DFT results

Crystal, Space group, Case, Method, Remark, Lowest zone-center optical phonon frequency (negative if imaginary) [cm⁻¹]
ordered In0.5Al0.5P0.5As0.5, "R3m, no. 160", -, PET-OMAD-S+D3(BJ) (machine-learned potential), -, 57.94
CaSnZr2O6, "P4/mmm, no. 123", -, DFT-PBE, -, -172.7
Li2PBiO6, "R3, no. 146", -, MACE-MPA-0 (machine-learned potential), -, 107.8
TiO2, Fd-3m, -, DFT-PBEsol, doubtful, 17.03
ordered GaTe0.5Se0.5, "R3m, no. 160", at 8 GPa, revPBE+D3(BJ), -, 59.40
cubic barium titanium oxide, -, -4.5% biaxial strain in the (001) plane, DFT-PBEsol, -, -295.1
K3LaI6, "Fm-3m, no. 225", -, SevenNet-0 (machine-learned potential), -, -31.51
LiInO2 (lithium indate), "R-3m, no. 166", +0.75% uniaxial strain along [0001], DFT-PBEsol, -, 105.7
L10 AuCu, P4/mmm, "+2% biaxial strain in the (001) plane, other dimensions held", PET-OMat-S (machine-learned potential), -, 135.4
TiNiAl, P3m1, -, MACE-MPA-0 (machine-learned potential), -, 81.52
ordered InP0.75As0.25, "R-3m, no. 166", -, GFN1-xTB (tight binding), -, 88.36
AgAlSeS, "I212121, no. 24", -2% biaxial strain in the (001) plane, DFT-PBEsol, -, 10.62
CaPbZr2O6, "P4/mmm, no. 123", -, DFT-r2SCAN, -, -157.2
half-Heusler NbCoSb, "F-43m, no. 216", +2.4% biaxial strain in the (001) plane, PET-OMAD-S (machine-learned potential), -, 165.9
ordered Si0.5Ge0.5, "Pmma, no. 51", +3% biaxial strain in the (010) plane, AM05, -, 107.2
ordered Cd0.5Zn0.5HfO3, "R3, no. 146", -, MACE-MPA-0 (machine-learned potential), -, 98.65
InS (indium(II) sulfide), "P63/mmc, no. 194", on the lattice of InSe, PBE+D3(BJ), -, 13.82
ordered Hf0.5Zr0.5O2, "P-4m2, no. 115", -, MACE-MPA-0 (machine-learned potential), -, 38.66
PtInAl, F-43m, +3.6% biaxial strain in the (001) plane, DFT (LDA), -, 150.0
Ni4TiSiO8, "F-43m, no. 216", -, DFT-PBEsol, -, 151.0
Ga3AsSb2, "I-4m2, no. 119", on the lattice of In3AsSb2, DFT-PBE, -, 54.91
Ga5B2N7, "R3m, no. 160", -, PET-OMat-S (machine-learned potential), -, 68.17
LaAlO3 (lanthanum aluminum oxide), "Imma, no. 74", -, DFT-PBE, doubtful, 51.68
HfNF, "F-43m, no. 216", -, PET-MAD-S 1.6+D3(BJ) (machine-learned potential), -, 232.4